- ordered Ta₁.₅Nb₀.₅O₅ [Pmm2], +1% biaxial strain in the (001) plane: PBEsol CBM effective mass 0.56 m_e
- La₂VCrO₆ [P4/mmm]: PBE formation energy from the elements -2.80 eV/atom
- GaB₂N₂As [Cm]: PBE0@PBE calculated smallest direct gap 2.418 eV
- Pb₂AsVO₆ [P4/mmm]: HSE06 magnetic moment 0.16 Bohr magnetons per atom
- ZrTa₅C₆ [P3̄m1], +1% uniaxial strain along [11-20]: PET-OMat-S (machine-learned potential) E_strain 1.458 meV/atom, applied uniaxial stress (σ > 0 for tension) 4.063 GPa
- delta′-LiAl₃ [Pm3̄m], +6.75% shear strain between [001] and [110]: PBE (remark: doubtful) Fermi-surface average of vF 11.42 10⁵ m/s
- NaAuBr3 [C2/m], +3.38% shear strain between [001] and [010]: PBE mean nearest-neighbour distance 2.586 angstrom, smallest first-neighbour distance of gold 2.478 angstrom, maximum first-shell bond length around gold 2.527 angstrom
- Mo₂IrCu [Pmm2]: LAK (remark: doubtful: it includes the strain energy of another functional's geometry) formation energy from the elements -0.03 eV/atom
- CsLiCrO₄ [F4̄3m]: PBEsol (remark: doubtful) mh* (harmonic average over directions) 2.722 m_e
- LuScSi₂O₇ [C2/c]: HSE06 calculated Eg 6.48 eV
- ZrHfCN [R3m]: rev-vdW-DF2 electronic density of states near the Fermi level (within about 0.2 eV) 0.241 states/eV per atom, Fermi-surface average of vF 8.407 10⁵ m/s
- NbWO₄ [P2₁/c], at 4 GPa: MACE-MPA-0 (machine-learned potential) V/N 11.2 A^3/atom
- high quartz (SiO₂), +1.5% biaxial strain in the (0001) plane: r2SCAN+rVV10 calculated Eg 6.05 eV [expt.: unstrained SiO2 (phase not stated): band gap 9.0 eV (300 K)]
- CdHgCl₂Br₂ [P2₁/m], P21/m order with 0% unlike pairs: PET-OMAD-S+D3(BJ) (machine-learned potential) V/N 25.6 A^3/atom
- TaSn₂S₄Se₂ [P3m1]: optB86b-vdW electronic density of states near the Fermi level (within about 0.2 eV) 0.261 states/eV per atom
- IrIn₂ [Fddd]: PBE maximum first-shell bond length around iridium 2.899 angstrom